First-principles data

| formula | space group | case | method | remark | highest-frequency Γ mode without LO–TO splitting [1/cm] |
|---|---|---|---|---|---|
| Mo₂GaC | P6̄m2 | - | HSE06 hybrid DFT | without LO-TO splitting | 682 |
| La₃Y₃Li₃Mg₂Al | Imm2 | - | r2SCAN meta-GGA | without LO-TO splitting | 290 |
| SnSeS₄ | P2/m | - | BEEF-vdW | without LO-TO splitting | 337 |
| rhombohedral LaAlO₃ | - | ε_biax = -4.5% in the (0001) plane, all other strains zero | r2SCAN meta-GGA | without LO-TO splitting | 801 |
| ZrTa₃Si₄Te₄ | I4mm | (001) biaxial strain, ε = +2.4% | HSE06+D3(BJ) | without LO-TO splitting | 419 |
| Hf₃TiRh₂ | P4mm | (001) biaxial strain, ε = -0.75% | DFT (PBEsol) | without LO-TO splitting | 268 |
| InGaAl₃P₅ | R3m | - | DFT (PBEsol) | without LO-TO splitting | 460 |
| K₂CaTa₂O₇ | I4/mmm | - | r²SCAN+D3(BJ) | without LO-TO splitting | 819 |